DFT results

layered LiNiO2, +0.8% (0001) biaxial strain by PBEsol -> total magnetic moment per atom 0.2 Bohr magnetons per atom
MnO6Se2 in P21/c, +3% strain applied along the [001] axis by WC -> total magnetic moment per atom 0.3 Bohr magnetons per atom
As2Co2Sr in I4/mmm by PBE -> total magnetic moment per atom 0.2 Bohr magnetons per atom
NaVPO5 in C2/c, spins ferromagnetic by PBEsol -> total magnetic moment per atom 0.1 Bohr magnetons per atom